DFT results

Task: estimate the DFT (PBEsol) result for a neutral As-on-Al antisite defect (site 1 of 2) in Ga6Al2AsSb7 (No. 156) (48-atom supercell) (remark: doubtful).
Answer: M_tot per cell 0.217 μ_B and maximum local spin moment 0.022 μ_B

Task: estimate the hybrid DFT (HSE06) result for the neutral Mn self-interstitial in VMn2Se3 (No. 6) (24-atom supercell) (remark: doubtful).
Answer: M_tot per cell 5 μ_B

Task: estimate the DFT (PBEsol) result for Cs substituting for Ba (6-fold site) in Ba2TiO4 (P21/c) (1 in 8).
Answer: M_tot per cell 1 μ_B and maximum local spin moment 0.370 μ_B

Task: estimate the DFT (PBEsol) result for Ga replacing Zn in ZnTiF6 (No. 148) (1-in-4 replacement).
Answer: M_tot per cell 1 μ_B and maximum local spin moment 0.252 μ_B

Q: What does DFT (r2SCAN) give for a neutral In-on-Ir antisite defect in Mg2IrInO6 (No. 146) (40-atom supercell) (remark: not the ground state)?
A: The M_tot per cell is 8 μ_B and the maximum local spin moment is 1.172 μ_B.

Q: What does DFT (r2SCAN) give for a neutral missing O atom (site 3 of 3) in double perovskite Ca2CoTeO6 (40-atom supercell)?
A: The M_tot per cell is 12 μ_B and the maximum local spin moment is 2.634 μ_B.

Q: What does DFT (PBEsol) give for In substituting for Cd (site 3 of 3) in MgCd5Te6 (P2) (1 in 10) (remark: doubtful)?
A: The M_tot per cell is 0.219 μ_B and the maximum local spin moment is 0.049 μ_B.

Task: estimate the DFT (r2SCAN) result for Bi substituting for S (site 4 of 5) in MgZn7S5Te3 (Cm) (1 in 10).
Answer: M_tot per cell 1 μ_B and maximum local spin moment 0.218 μ_B

Q: What does optPBE-vdW give for Cl replacing O (next to 1 Ni and 2 W) in wolframite-type NiWO4 (1-in-16 replacement) (remark: not the ground state)?
A: The M_tot per cell is 7 μ_B and the maximum local spin moment is 1.464 μ_B.

Task: estimate the DFT (LDA) result for Ge substituting for C in KNiAu3C6N6 (P312) (1 in 12).
Answer: M_tot per cell 4 μ_B and maximum local spin moment 1.545 μ_B

Task: estimate the DFT (PBEsol) result for C substituting for N (site 2 of 4) in Ga2Al5N7 (Imm2) (2.86% C).
Answer: M_tot per cell 1 μ_B and maximum local spin moment 0.378 μ_B

Q: What does DFT (PBEsol) give for a neutral missing N atom in Gd2NCl3 (No. 60) (24-atom supercell)?
A: The M_tot per cell is 55 μ_B and the maximum local spin moment is 6.773 μ_B.

Task: estimate the DFT (PBEsol) result for Na substituting for Sn in alpha-PbO2-type SnO2 (Pbcn) (1 in 8).
Answer: M_tot per cell 3 μ_B and maximum local spin moment 0.391 μ_B

Q: What does DFT (LDA) give for a neutral P vacancy (site 4 of 5) in In3Ga3P5As (P3m1) (36-atom cell) (remark: doubtful: the moment doesn't fit the electron count, so bands are partly filled on this k-mesh)?
A: The M_tot per cell is 0.618 μ_B and the maximum local spin moment is 0.042 μ_B.

Task: estimate the DFT (r2SCAN) result for Cd25Fe2S27 (No. 160) (distant dopant pair) (remark: doubtful: the moment doesn't fit the electron count, so bands are partly filled on this k-mesh).
Answer: M_tot per cell 8.746 μ_B and maximum local spin moment 3.652 μ_B

Task: estimate the mTASK result for a neutral H interstitial in r-BN (R3m) (64-atom cell).
Answer: M_tot per cell 1 μ_B and maximum local spin moment 0.100 μ_B

Task: estimate the DFT (PBEsol) result for a neutral missing I atom (site 2 of 2) in Rb4AuI2Cl (No. 10) (32-atom supercell).
Answer: M_tot per cell 0.995 μ_B and maximum local spin moment 0.025 μ_B

Task: estimate the OFR2 result for Bi replacing Sn in CdSnO3 (No. 11) (1-in-6 replacement) (remark: doubtful: the moment doesn't fit the electron count, so bands are partly filled on this k-mesh).
Answer: M_tot per cell 0.862 μ_B and maximum local spin moment 0.129 μ_B

Task: estimate the SCAN result for Ge replacing As (site 4 of 7) in In6Al2As7Sb (No. 156) (14.3% Ge doping) (remark: doubtful).
Answer: M_tot per cell 0.311 μ_B and maximum local spin moment 0.079 μ_B

Q: What does DFT (r2SCAN) give for a neutral Sr-on-Ta antisite defect in 6H hexagonal perovskite Ba3SrTa2O9 (30-atom supercell)?
A: The M_tot per cell is 3.001 μ_B.

Task: estimate the r²SCAN+rVV10 result for Zn replacing Bi in Bi2CuO4 (No. 130) (1-in-8 replacement) (remark: not the ground state).
Answer: M_tot per cell 3 μ_B and maximum local spin moment 0.621 μ_B

Q: What does DFT (r2SCAN) give for C substituting for N (site 4 of 4) in InAl3N4 (Pm) (6.25% C)?
A: The M_tot per cell is 0.999 μ_B and the maximum local spin moment is 0.314 μ_B.

Q: What does PBEsol0 give for Ni replacing Cr in AgCrTiS4 (No. 10) (1-in-4 replacement)?
A: The M_tot per cell is 10 μ_B and the maximum local spin moment is 2.914 μ_B.

Q: What does hybrid DFT (HSE06) give for Mg replacing Sc (site 2 of 2) in Sc2PbZrO6 (No. 146) (1-in-8 replacement) (remark: doubtful)?
A: The M_tot per cell is 0.000 μ_B and the maximum local spin moment is 0.000 μ_B.